[DFT (r2SCAN)] Y7MoSi8O28 (P1): mass per unit volume = 4.15 g cm⁻³, energy relative to the most stable decomposition products = 34 meV per atom, E_coh = 6.79 eV per atom
[DFT (r2SCAN)] HgCdOSe (#29): mass per unit volume = 7.89 g cm⁻³, energy relative to the most stable decomposition products = 127 meV per atom, E_coh = 2.36 eV per atom
[DFT (r2SCAN)] Nb4Fe5Si3 (#166): mass per unit volume = 7.61 g cm⁻³, E_coh = 5.65 eV per atom, N(E_F) = 0.599 per eV per atom
[DFT (r2SCAN)] HfMo7 (#12): mass per unit volume = 10.93 g cm⁻³, energy relative to the most stable decomposition products = 28 meV per atom, N(E_F) = 0.45 per eV per atom